Simulation summary

We ran r²SCAN+rVV10 on monoclinic Bi5RbTe8 (C2/m, #12) and found that its dNN(Bi–Te) is 3.06 Å and its dNN(Rb–Te) is 4.03 Å.
We ran r²SCAN+rVV10 with HSE06 band edges on the H interstitial (H(i)) in trigonal RhSF (P3m1, #156) (in the growth regime where the defect forms most readily) and found that its ΔEf(q = +1) with the Fermi energy at the VBM is 0.18 eV and its ΔEf(q = -1) with the Fermi energy at the VBM is 3.73 eV.
When an As-on-Al antisite (AsAl) in luzonite-type AlGa3As4 is calculated with DD-RSH-CAM, the transition level ε(+2/+1) measured from the VBM is 0.71 eV, the transition level ε(+2/+1) measured down from the CBM is 1.13 eV, the transition level ε(+1/0) measured from the VBM is 1.11 eV and the transition level ε(+1/0) measured down from the CBM is 0.73 eV.
When Zr on the La site (ZrLa) in langasite-type SnGa5La3O14 is calculated with r²SCAN with HSE06 band edges (remark: By its imaginary polar vibration the perfect crystal would distort at 0 K, and these numbers are for the undistorted form), the free-to-bound emission linewidth at room temperature (electron capture in charge state +2) is 0.76 eV.
When the (100) surface of La2BiN (P4/nmm) (ending in La2BiN over La2BiN) is calculated with r²SCAN+rVV10, the surface formation energy is 1.00 J/m^2.
When a (100)-oriented monoclinic GaRhLa2 surface (P2_1/m, #11) (outermost layer Ga, subsurface La) is calculated with r2SCAN, the Δz of surface Ga (positive away from the slab center) is -0.21 Å.
We ran r²SCAN with HSE06 band edges on Li on the Mg site (LiMg) in rhombohedral BaMg3C4O12 (R32, #155) (remark: further charges may be stable) and found that its free-to-bound emission linewidth at room temperature (electron capture in charge state 0) is 0.91 eV.
When Sb on the Sn site (SbSn) in Heusler SnTiRu2 is calculated with r²SCAN with HSE06 band edges (remark: further charges may be stable), the transition level ε(+1/0) measured from the VBM is 0.67 eV and the transition level ε(+1/0) measured down from the CBM is 0.00 eV.